At the PBEsol molecular dynamics level, one impact of a neutral 25 eV O atom on clean W(110) surface (0 K slab, normal-incidence trajectory whose line lies 0.87 Å from one W at the top and 0.84 Å from another W 2.1 Å under the top) (remark: not checked against measurements; one trajectory, not a mean) shows a greatest depth of the O (below the host's highest atom, negative above it) of -0.49 Å and a greatest recoil energy of any of the slab's atoms of 3.46 eV.